Simulation summary

Task: estimate the r²SCAN result for molecular N2 trapped interstitially in an amorphous In/Ga/Zn oxide, In:Ga:Zn = 1:1:2 (charge 0, as an N2 molecule, with N bonded to no metal, and N bonded to In at 2.57 Å) (remark: a learned potential made the glass).
Answer: distance between the two bonded nitrogen atoms 1.093 Å, highest harmonic wavenumber of the defect with the host atoms frozen 2389 cm⁻¹ and avg. Bader charge per atom of that N -0.04 e

Q: What does HSE06 (relaxed in HSE06) give for F_i in a-In-Ga-Zn-O (In:Ga:Zn = 4:2:3) (site where it relaxes to a fluoride ion in the -1 charge state, d(F–Zn) = 2.14 Å, d(F–In) = 2.26, 2.30 Å, E_F = E_C, μ_F = ½E(F2)) (remark: a learned potential made the glass; not checked against measurements; one site in one model)?
A: The defect formation energy E^f[X^q] for q = -1 is -3.42 eV.

Task: estimate the r2SCAN+rVV10 result for the reaction B-N + HF → B-F + H-N of one molecule with one B-N bond in a-BN (sp²) (at the saddle point for one 1.46 Å bond chosen for a low-lying saddle, B under attack bound to 3 N, departing N bound to 3 B at 95° and 139° from the bond) (remark: the glass is a bond-switching model; the highest of 2 saddles).
Answer: q_Bader(attacked B) 2.28 e, Bader charge of the leaving nitrogen -2.21 e, Bader charge on the F atom of the molecule -0.78 e and Bader charge on the transferred H atom 0.66 e

Q: What does HSE06 give for interstitial O in amorphous In-Ga-Zn oxide (In:Ga:Zn = 1:2:1) (at a site where it rests at charge 0 as a peroxide ion, with O bonded to In at 2.11 Å, Zn at 2.11 Å, and O bonded to Ga at 1.85 Å, In at 2.32 Å, Fermi level at the conduction band minimum, against ½O2) (remark: a learned potential made the glass; not checked against measurements, and a related check on crystals missed; one site in one model)?
A: The defect formation energy E^f[X^q] for q = 0 is 1.23 eV and the defect formation energy E^f[X^q] for q = -2 is -1.46 eV.

Q: What does r2SCAN ΔSCF on r2SCAN+rVV10 geometries give for a C atom (bonded to 3 H and N; one of 2 alike) of intact adsorbed SiMe3(NMe2) on amorphous HfO2 bearing 6.7 OH groups per square nanometer (coverage = 0.84/nm2) (remark: its lab check passed, but had no case like this; one small patch, and a learned potential made the glass)?
A: The carbon 1s ionisation energy referred to the adsorbate-free surface's vacuum level after calibration against a single measured line is 290.06 eV.

Q: What does r2SCAN ΔSCF on r2SCAN+rVV10 geometries give for a Si atom (in Cl2HSi; bonded to H and 2 Cl, and to 4 W of the surface) of reacted SiHCl3 (split into Cl2HSi (on W) and Cl (on W)) on adsorbate-free W(110) (coverage = 0.88/nm2) (remark: not checked against measurements; other products may be lower)?
A: The Si 2p3/2 core-level shift relative to Si bonded to H and 3 Cl in gas-phase SiHCl3, with the work function of the adsorbate-free surface added is -4.06 eV, the initial-state part of the Si 2p3/2 shift (relative to Si bonded to H and 3 Cl in gaseous SiHCl3, after adding the adsorbate-free surface's work function) is -0.74 eV and the final-state (screening) part of the Si 2p3/2 shift (relative to Si bonded to H and 3 Cl in gaseous SiHCl3, after adding the adsorbate-free surface's work function) is -3.32 eV.

Q: What does r²SCAN give for ZnO (P6_3mc) (wurtzite, (11-22)[-1-123] shear, all other stress components relaxed)?
A: The interatomic distance of the most elongated Zn-O neighbor pair at 17.5% applied shear strain is 1.986 Å, the interatomic distance of the most elongated Zn-O neighbor pair at 21% applied shear strain is 1.993 Å, the interatomic distance of the most elongated Zn-O neighbor pair at 24.5% applied shear strain is 1.999 Å, the interatomic distance of the most elongated Zn-O neighbor pair at 26.2% applied shear strain is 2.003 Å and the interatomic distance of the most elongated Zn-O neighbor pair at 28% applied shear strain is 2.007 Å.

Q: What does RPBE on rescaled PBEsol geometries give for a substrate-free layer, 1.2 nm thick, parallel to the (110) plane of CoAl (Pm-3m) (6-atomic-layer film with current flowing along [1-10] at 300 K) (remark: not checked against measurements)?
A: The ballistic Landauer conductance per unit width at μ − E_F = -0.2 eV is 8.03 G₀/nm, the ballistic Landauer conductance per unit width at μ − E_F = -0.1 eV is 7.67 G₀/nm, the ballistic Landauer conductance per unit width at μ − E_F = +0.1 eV is 6.74 G₀/nm and the ballistic Landauer conductance per unit width at μ − E_F = +0.2 eV is 8.53 G₀/nm.

Task: estimate the harmonic transition-state theory on RPBE//rev-vdW-DF2 result for the formation of CH3CH2O* and H* from CH3CH2OH* on the Ru(0001) slab with EtCp preadsorbed at a surface density of 1.9 nm⁻² (slab cell with a surface area of 1.59 nm²) (remark: any barrier to entering the layer is left out).
Answer: decadic logarithm of the reactive sticking coefficient at 300 °C in the absence of blocking by the layer -11.4

Q: What does PBE0-D3(BJ)//ωB97X-D3(BJ) give for the gas-phase EI fragmentation pathway Mo(CO)2(NO) + e⁻ → [Mo(CO)2]⁺ + NO + 2e⁻ (remark: not checked against measurements)?
A: The 0 K thermochemical limit for the reaction is 9.90 eV.

Q: What does r2SCAN+rVV10 give for the reaction Si-N + NH3 → Si-NH2 + H-N of one molecule with one Si-N bond in non-crystalline SiCN hydrogenated to 21 at.% H (cell formula Si46N32C26H28) (at one 1.79 Å bond picked for a low transition state and for a low product, with the attacked Si bonded to 1 H and 3 N, and the leaving N to 3 Si at angles of 89° and 120° to the bond, in the product) (remark: the glass is a bond-switching model; the molecule falls apart with next to no barrier)?
A: The interatomic distance from the attacked Si center to the leaving-group N is 3.57 Å, the distance from the molecule-derived N to the attacked Si site is 1.74 Å, the interatomic distance between the reacting molecule's N and the migrating H is 3.96 Å and the leaving N–transferred H separation is 1.03 Å.

Task: estimate the r²SCAN result for an O atom (neighbours Ga at 1.84 Å (which has 3 O), Ga at 1.93 Å (5 O), Zn at 2.09 Å (4 O); 3.57 Å from the defect) at an O vacancy (charge +1; the missing O was bonded to 2 Ga and 2 Zn; nearest metals Ga at 2.2 Å, Ga at 2.3 Å, Zn at 2.4 Å, Zn at 2.6 Å and Ga at 3.5 Å) in non-crystalline Ga-Zn oxide of metal composition Ga:Zn = 2:1 (remark: a learned potential made the glass; this form is never the stable one in HSE06).
Answer: atomic s spin population ρ_s in the PAW sphere 0.006 electrons and on-site p spin magnetisation within the PAW radius 0.102 electrons

Task: estimate the r²SCAN result for an In atom (bonded to 5 O; to 6 O without the defect; 2.76 Å from the defect) at an O vacancy holding one H (charge +1; as H on metal; the missing O was bonded to 2 In and 1 Ga; nearest metals Ga at 1.7 Å, In at 2.1 Å, In at 2.8 Å, Ga at 3.1 Å and Ga at 3.2 Å) in non-crystalline In-Ga oxide of metal composition In:Ga = 1:1 (remark: such values missed their lab check, which had only other elements; a learned potential made the glass).
Answer: ¹¹⁵In NQCC (C_Q) 326 MHz and electric field gradient asymmetry parameter 0.39

Q: What does HSE06+rVV10 on r2SCAN+rVV10 geometries give for Sn adatom on a free-standing 1H-WSe2 monolayer with a nearest-neighbour Se divacancy in the top layer (as adsorbed, incident from above, supercell with 79 atoms in the sheet)?
A: The highest occupied eigenvalue aligned to the electrostatic vacuum potential on the atom's side is -5.29 eV and the lowest unoccupied eigenvalue aligned to the electrostatic vacuum potential on the atom's side is -4.43 eV.

Task: estimate the transition-state theory on r2SCAN+rVV10 result for the reaction Si-CH3 + H2 → Si-H + CH4 of one molecule with one Si-CH3 bond in organosilicate glass (SiCOH) with one methyl group to three Si (modelled as Si30C10O55H30) (at one 1.83 Å bond picked as typical, with the attacked Si bonded to 3 O and 1 C, and the leaving C to 3 H and 1 Si at angles of 109°, 111° and 113° to the bond) (remark: not checked against measurements; the glass is a bond-switching model; other bonds change too; no tunnelling or back reaction).
Answer: log10 prefactor (s⁻¹, incl. ZPE term, 900 °C) 10.5

Q: What does r²SCAN give for a Ga dangling bond (backed by two As and one O) near the interface of Al2O3 on Ga-terminated GaAs(001) (0.8 Å into the GaAs from interface 1, the upper cation-terminated (001) face of GaAs against Al2O3, total charge +1, reaction: Ga-H + H in a bond of the channel → bare Ga + H2) (remark: one path at one site in one model; the bonds that change differ from those named; the reactants have a lower arrangement; not checked against measurements)?
A: The forward reaction barrier is 0.86 eV and the reaction energy is -0.16 eV.

Task: estimate the BEEF-vdW on rescaled rev-vdW-DF2 geometries result for substitutional B at a top-layer Sc site of the Sc-terminated ScSi(010) surface (axes c < a < b, B relaxes off the site) (remark: the same calculation in rev-vdW-DF2 missed its lab check on pure metals).
Answer: formation energy of substitutional B at the Sc site relative to BH3(g) − 3/2 H2(g) and Sc(s) 2.49 eV

Q: What does r2SCAN+rVV10 give for the etch step *AlF2 + HCl(g) → *AlF2-Cl + H (on 1 N) (HCl splitting its H-Cl bond) on AlN(0001), with three F for every four top Al atoms (1.00 nm² slab cell) (remark: not checked against measurements; the polar slab has an unscreened field)?
A: The binding energy of the reactant on the surface before reaction (negative if bound) is -1.29 eV.

Task: estimate the optB88-vdW//rev-vdW-DF2 result for the reaction Ni(CH2CCH2)* → Ni* + CH2CCH2* on Ni-terminated δ-Ni2Si(100) (axes b < a < c) (remark: the same calculation in rev-vdW-DF2 missed its lab check).
Answer: activation barrier relative to the adsorbed reactant 0.36 eV

Task: estimate the transition-state theory on ωB97M-V//r2SCAN+rVV10 result for 1,2-ethanedithiol adsorbed on amorphous SiO2 surface bearing 4.1 OH groups per nm² (in-plane cell area 1.45 nm²) (remark: not checked against measurements; one patch of a glass that a learned potential made; the slab has a lower form).
Answer: Arrhenius activation energy for molecular desorption (250 °C) 0.77 eV, log10 of the molecular desorption rate constant in s⁻¹ at 150 °C 7.4, log10 of the molecular desorption rate constant in s⁻¹ at 250 °C 9.1, log10 of the molecular desorption rate constant in s⁻¹ at 350 °C 10.3 and log10 of the molecular desorption rate constant in s⁻¹ at 450 °C 11.1

Task: estimate the ωB97X-D3(BJ) result for gaseous LaHCl2 (name: dichlorohydridolanthanum).
Answer: R_La–H 2.121 Å, La–Cl distance (center to ligand) 2.594 Å, angle Cl-La-Cl 120 ° and Cl–La–H angle 114 °

Q: What does ωB97M-V/SMD//B3LYP-D4 with no outer waters give for aqueous [Ni(C6H4O2)2(H2O)2]²⁻ (octahedral, triplet, ligand bound by 4 phenolic O; ligand, in any protonation state: catecholate)?
A: The Ni partial atomic charge (IAO) is 1.35 e, the mean intrinsic atomic orbital charge per catecholate ligand is -1.69 e, the average intrinsic atomic orbital (IAO) charge per coordinated water molecule is 0.02 e, the most positive H atomic charge (IAO) is 0.424 e and the spin population at the Ni center is 1.75.

Task: estimate the r²SCAN result for V_C in the Si core of the 90° basal-plane Shockley partial dislocation in SiC (P6_3mc) (4H polytype, Burgers vector 1/3⟨1-100⟩, line along ⟨11-20⟩, glide plane (0001), core structure: glide set, with the double-period reconstruction, one defect per 12.3 Å of line).
Answer: core-centre distance of the minimum-energy site, charge 0 0.7 Å and excess Voronoi volume of its most stable site in the clean dislocation core, for charge state 0 2.7 %

Q: What does ωB97M-V/SMD//B3LYP-D4 with no outer waters give for aqueous-phase [Al(C6H4NO2)(H2O)4]2+ (octahedral, singlet, ligand bound by 1 carboxyl O and 1 ring N; ligand, in any protonation state: picolinate)?
A: The Wiberg bond index (WBI) for Al–O(carboxyl) is 0.43, the Al–N(ring) Wiberg bond index is 0.38, the smallest WBI between Al and a coordinated water molecule is 0.36 and the max. WBI(Al–OH2) is 0.38.

Task: estimate the LDA result for Y/Ta co-doped tetragonal Hf0.5Zr0.5O2 (P42/nmc) with 3.12% Y and 3.12% Ta on the cation sites (zero stress, one Hf15Zr15YTaO64 special quasirandom structure (SQS)) (remark: not checked against measurements).
Answer: orientationally averaged ε_∞ 5.40

Q: What does transition-state theory on rev-vdW-DF2//r2SCAN+rVV10 give for the reaction RuO4 → RuO4* (in which the surface's Si-N bond parts) on NH2/NH-terminated amorphous Si3N4 (4.3 NH2/nm², 4.3 NH/nm²) (lateral cell area 1.16 nm², under 10 Pa of gas) (remark: this method missed its lab check on sticking probabilities; an unconfirmed saddle; its edge-sharing tetrahedra may be unusually reactive; one patch of a glass that a learned potential made; the slab has a lower form; with estimated vibrations)?
A: The lg of the reactive collision probability at the surface at 250 °C is -9.0.

Q: What does LC-ωPBE-D3(BJ)/SMD//B3LYP-D4 give for the aqueous cleavage of the Si-N bond of Si(NH2)2F-NHSiH3 (a cluster model of silicon nitride) by HO2⁻ (keeping its O-O bond) (3 extra explicit H2O, [etchant] = 1 M, associative pathway) (remark: this method missed its lab check; probably overstates the barrier, as another protonated group would leave first; ωB97M-V's Si-N barriers are far below those from measured etch rates)?
A: The Gibbs free energy barrier at 25 °C (largest rise from the reactants or any preceding minimum, including off-path minima) is 51.9 kJ mol⁻¹ and the log₁₀(k_TST/s⁻¹) per bond (25 °C, [etchant] = 1 M) is 3.7.

Task: estimate the r2SCAN on HSE06 geometries result for the point defect V_O in baddeleyite (ZrO2) (charge -1, spin 1/2, on the O site with 4 Zr at a mean 2.21 Å, about C1 symmetry, nucleus: Zr with 6 O at 2.07 to 2.26 Å, 3.43 Å from the atom with the most spin) (remark: hardly checked against measurements for such a metal; the orbital term is left out, and may be large; the isotropic part lacks core polarization; in a test radical the isotropic part was over 25% off the all-electron value).
Answer: ⁹¹Zr dipolar hyperfine term T (A∥ = a_iso + 2T) -4.36 MHz

Q: What does RPBE on r2SCAN geometries give for niobium interstitial in amorphous TaN (largest-void insertion with ionic relaxation, mean of the per-site values) (remark: not checked against measurements; a learned potential made the glass)?
A: The E_sol (ref. bulk Nb) is 0.43 eV.

Q: What does vdW-DF2 give for HNMe2 adsorbed on bare Ti(0001) (coverage 0.84 per nm², intact) (remark: the same calculation in r2SCAN+rVV10 missed its lab check)?
A: The E_slab+ads − E_slab − E_ads,free is -1.15 eV.

Q: What does HSE06-D3(BJ)//r2SCAN+rVV10 with a ωB97M-V cluster correction give for the etch step (*Si)2(*SiH)CF + HF(g) → (*Si)2CHF + *SiHF (HF breaking the C-Si dimer bond; C in place of the reacting Si atom) on hydrogen-passivated Si(100)-2×1 surface with one hydrogen atom on each dimer atom (A_cell = 1.18 nm²) (remark: r2SCAN+rVV10 missed its lab check on barriers)?
A: The intrinsic activation barrier (referenced to the adsorbed reactants) is 1.90 eV, the saddle-point energy relative to the separated-reactant asymptote is 1.62 eV and the reverse activation energy is 3.81 eV.

Task: estimate the PBE0-D3(BJ)/SMD//B3LYP-D4 result for the aqueous reaction H2O + Si(OH)3(OSiF(OSi(OH)3)2) → Si(OH)4 + Si(OH)3(OSiF(OH)(OSi(OH)3)) (1 molar in pure water, molecules treated as undissociated, explicit solvent omitted) (remark: checked against only a few measurements).
Answer: reaction Gibbs energy Δ_rG at 25 °C 12.2 kJ mol⁻¹